r2SCAN gives the (10-14) surface plane of rhombohedral ordered Hf0.5Ti0.5N (space group R-3m) (remark: on (10−14), next to Hf) an E_a(H2* dissociation, r2SCAN) of 0.55 eV, a r2SCAN activation energy for H2 dissociation from the gas phase of 0.417 eV, a final-state energy for H2 dissociation onto adjacent sites (r2SCAN) of -0.40 eV and an E_TS(H2 dissociation, r²SCAN) of 0.42 eV.